Simulation summary

* tetragonal Hf4Co4Ge7 (I4/mmm, No. 139): r²SCAN density 10.94 g/cm³, energy above competing phases 16 meV/atom, cohesive energy 5.26 eV/atom, states at Fermi level 0.46 per eV per atom
* baddeleyite-type niobium oxynitride: r2SCAN+rVV10 density 6.39 g/cm³, energy above competing phases -77 meV/atom, cohesive energy 6.86 eV/atom
* monoclinic Hf2Ti2N3 (C2/m, No. 12): r2SCAN+rVV10 density 9.84 g/cm³, energy above competing phases -1 meV/atom, cohesive energy 7.19 eV/atom, states at Fermi level 0.42 per eV per atom
* hexagonal AcPt3 (P63/mmc, No. 194): r²SCAN density 16.74 g/cm³, energy above competing phases 23 meV/atom, cohesive energy 6.11 eV/atom, states at Fermi level 0.60 per eV per atom
* rhombohedral Sc2Ag2Zn15 (R-3m, No. 166): r²SCAN density 7.36 g/cm³, energy above competing phases 4 meV/atom, cohesive energy 2.08 eV/atom, states at Fermi level 0.36 per eV per atom
* SnGe3O8 (Immm): r²SCAN density 6.42 g/cm³, energy above competing phases 42 meV/atom, cohesive energy 4.92 eV/atom
* trigonal Mg7Ag2 (P-3m1, No. 164): r²SCAN density 3.53 g/cm³, energy above competing phases 41 meV/atom, cohesive energy 2.05 eV/atom, states at Fermi level 0.29 per eV per atom
* La2ScGe2 (P4/mbm), no spin: r²SCAN density 5.93 g/cm³, cohesive energy 4.80 eV/atom, states at Fermi level 0.791 per eV per atom
* rhombohedral RbPd2Te3 (R-3m, No. 166): r²SCAN density 5.93 g/cm³, energy above competing phases -2 meV/atom, cohesive energy 3.26 eV/atom
* triclinic Cu12RhO4(PO4)3 (P1, No. 1): r²SCAN density 5.51 g/cm³, energy above competing phases 139 meV/atom, cohesive energy 4.44 eV/atom, states at Fermi level 0.25 per eV per atom
* tetragonal La2MoO6 (I41/acd, No. 142): r2SCAN+rVV10 density 5.85 g/cm³, energy above competing phases -51 meV/atom, cohesive energy 6.73 eV/atom
* tetragonal Cu2CdSnTe4 (I-42m, No. 121): r2SCAN+rVV10 density 6.07 g/cm³, energy above competing phases 12 meV/atom, cohesive energy 3.13 eV/atom [experimental value: density = 6.1318 g/cm³ (tetragonal, calculated from lattice parameters, X-ray diffraction)]
* cubic Zr3Cu3O (Fd-3m, No. 227): r²SCAN density 7.71 g/cm³, energy above competing phases 52 meV/atom, cohesive energy 5.43 eV/atom, states at Fermi level 0.74 per eV per atom
* Mg6AgIn3 (P21/m): r²SCAN density 4.59 g/cm³, energy above competing phases 36 meV/atom, cohesive energy 2.14 eV/atom, states at Fermi level 0.36 per eV per atom
* monoclinic MgTi4N5 (C2/m, No. 12): r2SCAN+rVV10 density 5.01 g/cm³, energy above competing phases 4 meV/atom, cohesive energy 6.42 eV/atom, states at Fermi level 0.36 per eV per atom
* trigonal GdCrTeO6 (P-31c, No. 163): r²SCAN density 6.37 g/cm³, energy above competing phases -17 meV/atom, cohesive energy 5.30 eV/atom
* trigonal LaCuZnP2 (P3m1, No. 156): r²SCAN density 5.66 g/cm³, energy above competing phases -32 meV/atom, cohesive energy 4.13 eV/atom
* CsYGeS4 (P21): r²SCAN density 3.58 g/cm³, energy above competing phases -25 meV/atom, cohesive energy 4.42 eV/atom
* Ta2W3Mo4 (P-3m1): r²SCAN density 14.80 g/cm³, energy above competing phases 61 meV/atom, cohesive energy 7.00 eV/atom, states at Fermi level 0.42 per eV per atom
* Ga4GeSb2S (I-42m): r2SCAN+rVV10 density 5.18 g/cm³, energy above competing phases 54 meV/atom, cohesive energy 3.34 eV/atom
* orthorhombic MgAl2SiN4 (Pmn21, No. 31): r²SCAN density 3.21 g/cm³, energy above competing phases 4 meV/atom, cohesive energy 5.59 eV/atom
* NiRh3Cd2 (R-3m): r²SCAN density 10.58 g/cm³, energy above competing phases 115 meV/atom, states at Fermi level 0.62 per eV per atom
* NdAgGa3 (I4mm): r2SCAN+rVV10 density 7.79 g/cm³, energy above competing phases 45 meV/atom, states at Fermi level 0.22 per eV per atom
* tetragonal In2GeS (I-42d, No. 122): r2SCAN+rVV10 density 5.07 g/cm³, energy above competing phases 33 meV/atom, cohesive energy 3.43 eV/atom
* Yb3PbO (Pm-3m): r²SCAN density 11.22 g/cm³, energy above competing phases -57 meV/atom, cohesive energy 4.06 eV/atom, states at Fermi level 0.29 per eV per atom
* LaNi4B (P6/mmm): r²SCAN density 8.26 g/cm³, energy above competing phases -2 meV/atom, cohesive energy 5.17 eV/atom, states at Fermi level 0.40 per eV per atom
* hexagonal molybdenum monoarsenide (MoAs) (P-6m2, No. 187): r²SCAN density 8.79 g/cm³, energy above competing phases 38 meV/atom, cohesive energy 4.52 eV/atom, states at Fermi level 0.42 per eV per atom
* Rb3NaRu2O8 (P-3m1): r²SCAN density 4.03 g/cm³, energy above competing phases 1 meV/atom, cohesive energy 4.23 eV/atom
* orthorhombic Sr4Ni (Cmce, No. 64): r2SCAN+rVV10 density 3.10 g/cm³, energy above competing phases 52 meV/atom, cohesive energy 2.49 eV/atom, states at Fermi level 0.66 per eV per atom
* KInS2 (P63/mmc): r²SCAN density 3.77 g/cm³, energy above competing phases 39 meV/atom, cohesive energy 3.42 eV/atom
* trigonal YZr2N3 (P-3m1, No. 164): r²SCAN density 6.79 g/cm³, energy above competing phases 10 meV/atom, cohesive energy 6.94 eV/atom, states at Fermi level 0.26 per eV per atom
* thortveitite-type magnesium pyroarsenate: r2SCAN+rVV10 density 4.01 g/cm³, energy above competing phases 8 meV/atom, cohesive energy 4.79 eV/atom [experimental value: density = 4.004 g/cm³ (thortveitite type, X-ray density)]